Computed values

orthorhombic Ag2 Ge1 S1 Se2 (Cmc2₁) by r2SCAN+rVV10 -> pressure coefficient of the band gap dE_g/dP 23.9 meV/GPa, theoretical volumetric deformation potential of the energy gap -1.19 eV, bulk modulus B 49.7 GPa
triclinic Na₅P₃O₁₀·6H₂O (P1̄) by r2SCAN+rVV10 -> pressure coefficient of the band gap dE_g/dP 110 meV/GPa, theoretical volumetric deformation potential of the energy gap -4.12 eV, theoretical slope of the minimum direct gap vs. ln(V/V0) -4.09 eV, bulk modulus B 37.5 GPa
monoclinic Al1 Cs2 O10 P3 (P2₁/c) by r2SCAN -> pressure coefficient of the band gap dE_g/dP 175 meV/GPa, theoretical volumetric deformation potential of the energy gap -4.97 eV, theoretical slope of the minimum direct gap vs. ln(V/V0) -5.15 eV, bulk modulus B 28.4 GPa
tetragonal Na1 Nd1 O2 (I4₁/amd) by r2SCAN (remark: 4f levels left out) -> pressure coefficient of the band gap dE_g/dP 96.7 meV/GPa, theoretical volumetric deformation potential of the energy gap -7.81 eV, theoretical slope of the minimum direct gap vs. ln(V/V0) -7.68 eV, bulk modulus B 80.7 GPa